First-principles data

formula  symmetry  case  functional  remark  result
(benzene)(1,3-cyclohexadiene)ruthenium adsorbed on amorphous Si2N2O with 1.7 NH2, 3.4 OH and 3.4 NH per nm²  -  associative (non-dissociative) adsorption at 0.85 nm⁻²  r2SCAN+rVV10  one small patch, and a learned potential made the glass; the surface is metastable, as it has a lower form  deformation energy of the surface 0.06 eV; deformation energy of the adsorbate 0.02 eV; interaction energy of the deformed adsorbate and surface -0.95 eV; nonlocal dispersion term of the adsorption energy -0.58 eV
F_Ta in ε-TaN(10-11) (N termination, site depth 0.9 Å)  -  structural relaxation displaces fluorine from the site  r2SCAN+rVV10 on rescaled rev-vdW-DF2 geometries  the same calculation in rev-vdW-DF2 missed its lab check on pure metals; metastable, as the impurity lies over 1 eV lower away from the site  substitution energy (F taken from gaseous HF minus ½ H2, Ta returned to solid Ta) 1.63 eV; segregation energy (from the like site 3.3 Å deep, negative if this site is favored) -2.73 eV
Ge(100)-(2×1) with 0.5 ML OH and 0.5 ML H (one of each on every dimer, OH all on one side of the row)  -  band of the symmetric N-C stretch of CH3 bonded to N (mixed with the rock of CH3 bonded to N; 3 modes per cell) at the reacting site after the step O-H* + Hf(NMe2)4 → O-Hf(NMe2)3* + HNMe2, in-plane cell area of 1.3 nm²  PBEsol  not checked against measurements; the product may have lower forms; rough, from few k-points  infrared intensity (per cell, summed over both in-plane directions) 360 km/mol
sublimation Ga3(C6H14Sb)3(Me)6(s) → Ga3(C6H14Sb)3(Me)6(g) (C6H14Sb has SMILES C[CH](C)[Sb-][CH](C)C)  -  molecular crystal in the P21/c structure, primitive cell of 4 formula units  rev-vdW-DF2  this method missed its lab check on differences between like compounds; this functional's sublimation energies depend on the pseudopotentials  static sublimation energy (no vibrations) 160.0 kJ/mol; sublimation enthalpy at 298 K (estimated as the static energy minus 2RT) 155.1 kJ/mol; energy to separate the crystal into unrelaxed molecules 168.2 kJ/mol; energy change of a free molecule on relaxing from its shape in the crystal -8.2 kJ/mol
the gas-phase dissociative ionization e⁻ + AlS → Al + S⁺ + 2 e⁻  -  -  ωB97M-V//ωB97X-D3(BJ)  not checked against measurements  thermochemical threshold energy at 0 K 14.54 eV
the reaction Ru(CH2CHCHCH2)(PhEt)* → Ru(CH2CHCHCH2)* + PhEt* on Ru(0001) precovered with 10.1 H per nm²  -  1.59 nm² cell, PhEt: ethylbenzene  optB88-vdW//rev-vdW-DF2  the same calculation in rev-vdW-DF2 missed its lab check on clean surfaces' barriers; the barrier may be far too high, as the path may not begin at the reactant's lowest pose; the search may have missed a lower arrangement of the layer; the clean surface was searched harder than the layer  energy of the transition state less that on the clean surface, both relative to the gas 0.81 eV
atomic O adsorbed on GaAs(100)-(2×2), ending in As-S pairs  -  surface coverage 0.78 /nm²  r2SCAN+rVV10  a bond of the surface opens  shortest bond from adsorbate O to surface Ga 1.83 Å; shortest bond from adsorbate O to surface As 1.74 Å
cubic BAs  F-43m, cubic  slip by 1/6[11-2] on (111), glide set, ε_⊥ = −3% (tension positive), work against the corresponding fixed normal stress included  HSE06 on r2SCAN geometries  not checked against measurements  unstable stacking fault energy (relaxed only along the normal) 2826 mJ/m²; fault energy after the whole slip (relaxed only along the normal) 109 mJ/m²